DFT results

crystal & symmetry & case & method & volume [Å³ per atom] \\
\hline
Tl2CuCl2Br2 & I4/mmm & -1% biaxial strain in the (110) plane & MACE-MPA-0 (machine-learned potential) & 28.9 \\